Task: estimate the optB88-vdW//rev-vdW-DF2 result for the reaction Co(acac)* + H* → Co* + Hacac* on Si-terminated CoSi2(111) (Hacac: acetylacetone (enol), acac: acetylacetonate) (remark: the same calculation in rev-vdW-DF2 missed its lab check).
Answer: activation energy relative to the separately adsorbed reactants 1.05 eV